formula, space group, theory, result
C5H5N5, P21/c, r2SCAN with spin–orbit coupling, spin-orbit-induced spin splitting in the valence band 0.00 meV; valence-band linear Rashba/Dresselhaus spin-splitting coefficient 0.00 eV Å; conduction-electron spin splitting 0.00 meV; linear spin-splitting coefficient of the conduction band 0.00 eV Å
TlAlGeS3, P21/m, r2SCAN with spin–orbit coupling, spin-orbit-induced spin splitting in the valence band 0.00 meV; valence-band linear Rashba/Dresselhaus spin-splitting coefficient 0.00 eV Å; conduction-electron spin splitting 0.00 meV; linear spin-splitting coefficient of the conduction band 0.00 eV Å
indium monosulfide (InS), Pnnm, r2SCAN with spin–orbit coupling, spin-orbit-induced spin splitting in the valence band 0.00 meV; valence-band linear Rashba/Dresselhaus spin-splitting coefficient 0.00 eV Å; conduction-electron spin splitting 0.00 meV; linear spin-splitting coefficient of the conduction band 0.00 eV Å
ordered Sn0.5Si0.5F3, Fm-3m, r2SCAN with spin–orbit coupling, spin-orbit-induced spin splitting in the valence band 0.00 meV; valence-band linear Rashba/Dresselhaus spin-splitting coefficient 0.00 eV Å; conduction-electron spin splitting 0.00 meV; linear spin-splitting coefficient of the conduction band 0.00 eV Å
Rb2NbSBr5, I4mm, r2SCAN with spin–orbit coupling, spin-orbit-induced spin splitting in the valence band 0.00 meV; conduction-electron spin splitting 0.00 meV
KBr2Cl, Cm, r2SCAN with spin–orbit coupling, spin-orbit-induced spin splitting in the valence band 1 meV; conduction-electron spin splitting 7 meV
cadmium antimonide (CdSb), Pbca, r2SCAN with spin–orbit coupling, spin-orbit-induced spin splitting in the valence band 0.00 meV; valence-band linear Rashba/Dresselhaus spin-splitting coefficient 0.00 eV Å; conduction-electron spin splitting 0.00 meV; linear spin-splitting coefficient of the conduction band 0.00 eV Å
Ca2CoH5, I4mm, r2SCAN with spin–orbit coupling, spin-orbit-induced spin splitting in the valence band 2 meV; valence-band linear Rashba/Dresselhaus spin-splitting coefficient 0.09 eV Å; conduction-electron spin splitting 1 meV
C14H14Cl2N2OZn, P-1, r2SCAN with spin–orbit coupling, spin-orbit-induced spin splitting in the valence band 0.00 meV; valence-band linear Rashba/Dresselhaus spin-splitting coefficient 0.00 eV Å; conduction-electron spin splitting 0.00 meV; linear spin-splitting coefficient of the conduction band 0.00 eV Å
RbSrBr3, R-3, r2SCAN with spin–orbit coupling, spin-orbit-induced spin splitting in the valence band 0.00 meV; valence-band linear Rashba/Dresselhaus spin-splitting coefficient 0.00 eV Å; conduction-electron spin splitting 0.00 meV; linear spin-splitting coefficient of the conduction band 0.00 eV Å
KAcZn2H8, P-3, r2SCAN with spin–orbit coupling, spin-orbit-induced spin splitting in the valence band 0.00 meV; valence-band linear Rashba/Dresselhaus spin-splitting coefficient 0.00 eV Å; conduction-electron spin splitting 0.00 meV; linear spin-splitting coefficient of the conduction band 0.00 eV Å
CsKZrSe3, C2/c, r2SCAN with spin–orbit coupling, spin-orbit-induced spin splitting in the valence band 0.00 meV; valence-band linear Rashba/Dresselhaus spin-splitting coefficient 0.00 eV Å; conduction-electron spin splitting 0.00 meV; linear spin-splitting coefficient of the conduction band 0.00 eV Å
Ca6Sn2O, Fm-3m, r2SCAN with spin–orbit coupling, spin-orbit-induced spin splitting in the valence band 0.00 meV; valence-band linear Rashba/Dresselhaus spin-splitting coefficient 0.00 eV Å; conduction-electron spin splitting 0.00 meV; linear spin-splitting coefficient of the conduction band 0.00 eV Å
ZrTeS4, C2/m, r2SCAN with spin–orbit coupling, spin-orbit-induced spin splitting in the valence band 0.00 meV; valence-band linear Rashba/Dresselhaus spin-splitting coefficient 0.00 eV Å; conduction-electron spin splitting 0.00 meV; linear spin-splitting coefficient of the conduction band 0.00 eV Å
ScI3, R-3, r2SCAN with spin–orbit coupling, spin-orbit-induced spin splitting in the valence band 0.00 meV; valence-band linear Rashba/Dresselhaus spin-splitting coefficient 0.00 eV Å; conduction-electron spin splitting 0.00 meV; linear spin-splitting coefficient of the conduction band 0.00 eV Å
BaCaZr2O6, Imm2, r2SCAN with spin–orbit coupling, spin-orbit-induced spin splitting in the valence band 0.00 meV; conduction-electron spin splitting 6 meV; linear spin-splitting coefficient of the conduction band 0.12 eV Å
Fr3PdF5, P4/mbm, r2SCAN with spin–orbit coupling, spin-orbit-induced spin splitting in the valence band 0.00 meV; valence-band linear Rashba/Dresselhaus spin-splitting coefficient 0.00 eV Å; conduction-electron spin splitting 0.00 meV; linear spin-splitting coefficient of the conduction band 0.00 eV Å
Ba2AgAlS4, P21/c, r2SCAN with spin–orbit coupling, spin-orbit-induced spin splitting in the valence band 0.00 meV; valence-band linear Rashba/Dresselhaus spin-splitting coefficient 0.00 eV Å; conduction-electron spin splitting 0.00 meV; linear spin-splitting coefficient of the conduction band 0.00 eV Å
AuSnPSe3, P-1, r2SCAN with spin–orbit coupling, spin-orbit-induced spin splitting in the valence band 0.00 meV; valence-band linear Rashba/Dresselhaus spin-splitting coefficient 0.00 eV Å; conduction-electron spin splitting 0.00 meV; linear spin-splitting coefficient of the conduction band 0.00 eV Å
Rb3Ca2PaO6, C2/m, r2SCAN with spin–orbit coupling, spin-orbit-induced spin splitting in the valence band 0.00 meV; valence-band linear Rashba/Dresselhaus spin-splitting coefficient 0.00 eV Å; conduction-electron spin splitting 0.00 meV; linear spin-splitting coefficient of the conduction band 0.00 eV Å
Ca2TeO5, P21/c, r2SCAN with spin–orbit coupling, spin-orbit-induced spin splitting in the valence band 0.00 meV; valence-band linear Rashba/Dresselhaus spin-splitting coefficient 0.00 eV Å; conduction-electron spin splitting 0.00 meV; linear spin-splitting coefficient of the conduction band 0.00 eV Å
Ba2SrGa2O6, I4/mmm, r2SCAN with spin–orbit coupling, spin-orbit-induced spin splitting in the valence band 0.00 meV; valence-band linear Rashba/Dresselhaus spin-splitting coefficient 0.00 eV Å; conduction-electron spin splitting 0.00 meV; linear spin-splitting coefficient of the conduction band 0.00 eV Å
cadmium diarsenide (CdAs2), Pna21, r2SCAN with spin–orbit coupling, spin-orbit-induced spin splitting in the valence band 0.00 meV; conduction-electron spin splitting 0.00 meV
C11H9N5O6, P-1, r2SCAN with spin–orbit coupling, spin-orbit-induced spin splitting in the valence band 0.00 meV; valence-band linear Rashba/Dresselhaus spin-splitting coefficient 0.00 eV Å; conduction-electron spin splitting 0.00 meV; linear spin-splitting coefficient of the conduction band 0.00 eV Å
Cs3MoS3, C2/m, r2SCAN with spin–orbit coupling, spin-orbit-induced spin splitting in the valence band 0.00 meV; valence-band linear Rashba/Dresselhaus spin-splitting coefficient 0.00 eV Å; conduction-electron spin splitting 0.00 meV; linear spin-splitting coefficient of the conduction band 0.00 eV Å
InAsO3, R3m, r2SCAN with spin–orbit coupling, spin-orbit-induced spin splitting in the valence band 0.00 meV; conduction-electron spin splitting 0.00 meV
Ca2GaTaO6, C2/m, r2SCAN with spin–orbit coupling, spin-orbit-induced spin splitting in the valence band 0.00 meV; valence-band linear Rashba/Dresselhaus spin-splitting coefficient 0.00 eV Å; conduction-electron spin splitting 0.00 meV; linear spin-splitting coefficient of the conduction band 0.00 eV Å
Rb2NaCo(CN)6, P21/c, r2SCAN with spin–orbit coupling, spin-orbit-induced spin splitting in the valence band 0.00 meV; valence-band linear Rashba/Dresselhaus spin-splitting coefficient 0.00 eV Å; conduction-electron spin splitting 0.00 meV; linear spin-splitting coefficient of the conduction band 0.00 eV Å
Rb2LiAlP2, Ibam, r2SCAN with spin–orbit coupling, spin-orbit-induced spin splitting in the valence band 0.00 meV; valence-band linear Rashba/Dresselhaus spin-splitting coefficient 0.00 eV Å; conduction-electron spin splitting 0.00 meV; linear spin-splitting coefficient of the conduction band 0.00 eV Å
Cu2HfTe2S, C2/m, r2SCAN with spin–orbit coupling, spin-orbit-induced spin splitting in the valence band 0.00 meV; valence-band linear Rashba/Dresselhaus spin-splitting coefficient 0.00 eV Å; conduction-electron spin splitting 0.00 meV; linear spin-splitting coefficient of the conduction band 0.00 eV Å
NaAgGa2Cl8, P-3, r2SCAN with spin–orbit coupling, spin-orbit-induced spin splitting in the valence band 0.00 meV; valence-band linear Rashba/Dresselhaus spin-splitting coefficient 0.00 eV Å; conduction-electron spin splitting 0.00 meV; linear spin-splitting coefficient of the conduction band 0.00 eV Å
C16H12Cl3NO3, P-1, r2SCAN with spin–orbit coupling, spin-orbit-induced spin splitting in the valence band 0.00 meV; valence-band linear Rashba/Dresselhaus spin-splitting coefficient 0.00 eV Å; conduction-electron spin splitting 0.00 meV; linear spin-splitting coefficient of the conduction band 0.00 eV Å